PbF2 (Fm-3m): calculated and measured properties

LO phonon. Calculations give 324 cm⁻¹ with DFT-HSE06, 303 cm⁻¹ with BLYP, 321 cm⁻¹ with DFT-PBEsol, 328 cm⁻¹ with DFT-r2SCAN, 316 cm⁻¹ with PBE+D3, 309 cm⁻¹ with DFT-PBE, 337 cm⁻¹ with r²SCAN0, 323 cm⁻¹ with r²SCAN+D4, 319 cm⁻¹ with B3LYP, 332 cm⁻¹ with r²SCANh, 312 cm⁻¹ with revPBE+D3, 333 cm⁻¹ with DFT (LDA), 326 cm⁻¹ with PBE0 and 300 cm⁻¹ with revPBE. Measurements give 337.5 cm⁻¹ (fluorite, F1u mode, infrared), 337 cm⁻¹ (β), 338 cm⁻¹ (fluorite, 298 K) and 340 cm⁻¹ (fluorite, 100 K).

TO phonon. Calculations give 88.1 cm⁻¹ with DFT-HSE06, 112 cm⁻¹ with vdW-DF-cx, 102 cm⁻¹ with r²SCAN-L, 109 cm⁻¹ with DFT-PBEsol, 96.7 cm⁻¹ with AM05, 105 cm⁻¹ with DFT-r2SCAN, 104 cm⁻¹ with HSE06+D3, 121 cm⁻¹ with rVV10, 126 cm⁻¹ with DFT (LDA), 90.1 cm⁻¹ with PBE0, 110 cm⁻¹ with OFR2, 68.6 cm⁻¹ with RPBE, 106 cm⁻¹ with PBE+D3 and 93.9 cm⁻¹ with DFT-PBE. In the lab it is 103 cm⁻¹ (fluorite, single crystal, infrared).

Static dielectric constant. Calculations give 24.3 with DFT (LDA), 33.5 with HSEsol, 34.7 with r²SCAN0, 32.7 with revPBE+D3, 34.88 with DFT-PBE, 31.5 with HSE06+D3, 30.7 with DFT-r2SCAN, 32.65 with BLYP, 35.1 with r²SCAN+D4, 51.5 with revPBE, 27.41 with DFT-PBEsol, 40.8 with DFT-HSE06, 39.4 with PBE0 and 28.4 with r²SCAN+D3. In the lab it is 29 (fluorite, single crystal, 298 K) and 29.3 (cubic).